| Compound | Case | Theory | Remark | Quadrupole coupling C_Q of ¹¹⁵In [MHz] |
|---|---|---|---|---|
| amorphous In-Zn oxide (In:Zn = 2:1) | In atom (bonded to 5 O at 2.11 to 2.30 Å), defect-free, quenched sample 4 | LAK on r²SCAN geometries | such values missed their lab check, which had only other elements; a learned potential made the glass; the sign means little, as η is near 1 | 230 |
| amorphous In2O3 (a-In2O3) | In atom (bonded to 6 O at 2.10 to 2.49 Å), defect-free, quenched sample 5 | r²SCAN with semicore states | such values missed their lab check, which had only other elements; a learned potential made the glass | -184 |